r2SCAN+rVV10 gives the reaction Zn-O + H2 → Zn-H + H-O of one molecule with one Zn-O bond in InGaZnO4 glass (at one 2.06 Å bond picked as typical, with the attacked Zn bonded to 5 O, and the leaving O to 2 Zn and 2 In at angles of 84°, 115° and 138° to the bond, at the transition state) (remark: a learned potential made the glass; reducing the cations instead may be far more favourable) a q_Bader(attacked Zn) of 1.28 e, a Bader effective charge of the departing O atom of -1.23 e, a Bader charge of the molecule's attacking hydrogen of -0.32 e and an atoms-in-molecules (AIM) net charge of the transferred hydrogen of 0.33 e.